Computed values

Formula & Space group & Case & Method & Result \\
\hline
CoSnF$_{6}$ & #148 & at a temperature of 600 K & r2SCAN+U & lattice thermal conductivity κ$_{L}$ 2.7 W/mK; isotope-pure lattice thermal conductivity (LTC) 2.7 W/mK; κ$_{L}$ at 100 nm grain size 2.4 W/mK; lattice component of thermal diffusivity 0.92 mm²/s; C$_{V}$ per unit volume 2.93 MJ/(m³ K); C$_{v}$-weighted anharmonic phonon linewidth as % of frequency 7.3 \\
1:2 ordered perovskite barium magnesium tantalate & - & at a temperature of 300 K & r2SCAN & a-axis phonon thermal conductivity κ$_{ph}$ 6.4 W/mK; κ$_{L}$ along b 6.4 W/mK; lattice thermal conductivity along [001] 5.6 W/mK \\
InGa$_{2}$MoO$_{6}$ & #15 & at a temperature of 300 K & r2SCAN+U & a-axis phonon thermal conductivity κ$_{ph}$ 17 W/mK; κ$_{L}$ along b 20 W/mK; lattice thermal conductivity along [001] 25 W/mK \\
Lu$_{3}$RuO$_{7}$ & #38 & at a temperature of 600 K & r2SCAN & a-axis phonon thermal conductivity κ$_{ph}$ 2.5 W/mK; κ$_{L}$ along b 1.7 W/mK; lattice thermal conductivity along [001] 1.5 W/mK \\